First-principles data

DFT-r2SCAN run on SSeTe2Zn4 in I-4 finished: mean electron effective mass = 0.13 m_e
DFT (LDA) run on Cd4PbSe5 in Imm2 finished: mean electron effective mass = 0.59 m_e
mBJ run on Cs2TeO2F4 in I4/mmm finished: mean electron effective mass = 2.46 m_e
DFT-r2SCAN run on Ag3K2LiO8V2 in P-4, (001) in-plane biaxial strain of +2%, no out-of-plane cell relaxation finished: mean electron effective mass = 0.95 m_e
r2SCAN+rVV10 run on C2N4O4S3 in C2/c finished: mean electron effective mass = 2.87 m_e
DFT-r2SCAN run on RbS2Sc in P63/mmc, with the lattice vectors of CsScS2 finished: mean electron effective mass = 0.76 m_e
HSE06+D3(BJ) run on alpha-N in Pa-3, ε_[110] = -3.6%, uniaxial finished: mean electron effective mass = 1.49 m_e
vdW-DF3-opt1 run on Cu2NaTe4V in P-42m finished: mean electron effective mass = 1.95 m_e
r2SCAN+D3(BJ) run on C5FeO5 in C2/c, pressure: 4 GPa (remark: doubtful: two programs disagree under rVV10) finished: mean electron effective mass = 3.47 m_e
DFT-PBEsol run on HPS5Zn2 in P-1 (remark: doubtful) finished: mean electron effective mass = 1.77 m_e
DFT-r2SCAN run on RaAs2O6 in P-31m, +0.8% uniaxial strain along [1-100] finished: mean electron effective mass = 0.41 m_e
DFT (LDA) run on Br4SW in P-1 finished: mean electron effective mass = 2.68 m_e